First-principles data

| Formula | Symmetry | Case | Theory | Result |
|---|---|---|---|---|
| monoclinic Se4SnTe | C2/m | - | HSE06+D3(BJ) | computed min. direct gap 0.853 eV; m_h* (harmonic average over directions) 0.336 m_0 |
| monoclinic Mo2SSe7W2 | Cm | -1.5% uniaxial strain along [001] | vdW-DF2 | mean atomic volume 22.8 Å^3/atom |